First-principles data

At the PBEsol level, RbRuCl6 in R-3m shows a largest spin moment on one atom of 1.640 μB.

According to PBEsol, BaCaMnTe3 in Cmcm (remark: not the ground state) has a largest spin moment on one atom of 4.199 μB.